| formula | space group | case | method | remark | result |
|---|---|---|---|---|---|
| TiSc₄O₄Se₄ | C2/m | - | MACE-MPA-0 (machine-learned potential) | - | lowest ω_opt(Γ) (< 0 if imaginary) 46.84 cm⁻¹ |
| TiZr₂CN₂ | P3m1 | Ta_Zr center (next to 3 C and 3 N), 1 in every 8 substituted | HSE06 hybrid DFT | - | density of states N(E) averaged over approximately EF ± 0.4 eV 0.269 states/eV per atom |
| Sr₂Sb₂O₂S₃ | C2/m | - | r2SCAN meta-GGA | - | unit-cell edge length a 13.00 angstrom; length of lattice vector b 3.905 angstrom; lattice parameter c 9.478 angstrom |
| TaSe₄ | P4/mcc | (110) surface, 12.5 Å thick layer | GAM | doubtful: it includes the strain energy of another functional's geometry | surface energy σ -0.13 J m⁻² |
| InHgTlCl₆ | P312 | neutral V_Cl center, 27-atom host supercell | HSE06+SOC | - | calculated widest gap in the density of states around EF 1.494 eV; calculated gap between the highest occupied and lowest unoccupied levels 1.348 eV; total magnetic moment per cell 1 Bohr magnetons; largest local spin magnetic moment μ_spin 0.415 Bohr magnetons; magnitude of the largest atomic orbital magnetic moment 0.001 Bohr magnetons |
| IrZrBa | P4/nmm | (100) surface, 11.7 Å thick layer | DFT-LDA | doubtful: it includes the strain energy of another functional's geometry | surface energy σ 1.18 J m⁻² |
| Ca2MgPt4Al3 | P-4m2 | Pb substituting for Mg, 1 in 4 | r2SCAN meta-GGA | - | unit-cell edge length a 4.298 angstrom; lattice parameter c 10.44 angstrom; doped-site bond distance d_avg, averaged over the 8 nearest neighbours 2.894 angstrom; volume change per atom 2.284 % |
| RuKS₃ | R3̄m | - | DFT (PBEsol) | - | bulk elastic modulus 32 GPa |